Simulation summary

Formula	System	Method	Remark	Ti effective coordination number	max. Ti displacement from ideal site [Å]	max. O displacement from ideal site [Å]	max. N displacement from ideal site [Å]
perovskite BaTiO3 with 2 N for O and 1 O vacancy in 8 formula units	lowest arrangement found, stress-free, space group P1	r2SCAN+rVV10	not checked against measurements	4.9	0.25	0.22	0.10